compound  system  theory  remark  result
clean In$_{2}$O$_{3}$(111) slab with the bixbyite structure  ligand transfer O* + SF4 → O-SF3* + F*, which hands F to a top In atom (originally bonded to 5 O), cell area 1.78 nm²  rev-vdW-DF2//r2SCAN+rVV10  not checked against measurements; a lower path may exist; other bonds change too; the ligand ends on another atom  reverse barrier 1.63 eV
the reaction SiH3I* → SiH3* + I* on Si-terminated CoSi2(111)  -  RPBE//rev-vdW-DF2  the reactant is unbound in this method, so this means little  activation barrier from the adsorbed reactant 0.74 eV